Calculated properties

r2SCAN+rVV10 gives Ca6Te5Se in C2/m a C46 of 9.6 GPa.
r2SCAN gives Al3Cu2PdSc2Zr in Amm2 a C44 of 49.8 GPa, a C55 of 79.4 GPa and a C66 of 76.9 GPa.